Calculated properties

rev-vdW-DF2 run on ordered Ge₀.₈Si₀.₂C [R3m], at 2 GPa finished: density of states within about 0.2 eV of the Fermi level = 0.160 states/eV per atom
DFT (PBEsol) run on Sc₂FeRuCo₄C₂ [I4/mmm] finished: formation energy = -0.34 eV/atom
hybrid DFT (HSE06) run on Cs₃AsO₄ [Imm2] finished: calculated band gap = 4.92 eV
MACE-MPA-0 (machine-learned potential) run on ErTi₃N₄ [P6₃/mmc] finished: formation energy = -1.73 eV/atom